compound; space group; case; functional; mean width of the phonons, as a share of their frequency, at 300 K by the Boltzmann equation in a learned potential [%]; share of the lattice thermal conductivity that is tunnelling between modes at 300 K by the Boltzmann equation in a learned potential [%]; share of the heat-carrying phonons' scattering that is by four-phonon collisions at 300 K by the Boltzmann equation in a learned potential [%]; free path beyond which half of the heat is carried at 300 K by the Boltzmann equation in a learned potential [nm]
Ti₅Sn intermetallic; Cmmm; temperature: 300; Boltzmann equation in PET-OMat, on a structure that the potential relaxed and DFT didn't; 1.80; 5.00; 5.0; 9.4